DFT results

When Pb₃Zr₂TiO₉ (Pm, no. 6) is calculated with PBEsol, the shortest center-to-vertex distance in the O coordination polyhedron is 1.776 Å and the largest O–ligand distance in the first coordination shell is 2.244 Å.

When monoclinic rubidium tantalate is calculated with PBEsol, the shortest center-to-vertex distance in the O coordination polyhedron is 1.824 Å and the largest O–ligand distance in the first coordination shell is 2.064 Å.

When WCr₃O₈ (Pm, no. 6) is calculated with PBE, the shortest center-to-vertex distance in the O coordination polyhedron is 1.846 Å and the largest O–ligand distance in the first coordination shell is 2.100 Å.

We ran PBEsol on ordered Mo₀.₅W₀.₅O₃ (P4mm, no. 99) (under uniaxial strain of +3% in the [100] direction) (remark: doubtful) and found that its shortest center-to-vertex distance in the O coordination polyhedron is 1.704 Å.

We ran PBE on NaCo₅O₃F₅ (Cm, no. 8) (remark: not the ground state) and found that its shortest center-to-vertex distance in the O coordination polyhedron is 1.843 Å and its largest O–ligand distance in the first coordination shell is 2.054 Å.

We ran PBEsol on NbV₃O₈ (P2/m, no. 10) and found that its shortest center-to-vertex distance in the O coordination polyhedron is 1.828 Å and its largest O–ligand distance in the first coordination shell is 2.087 Å.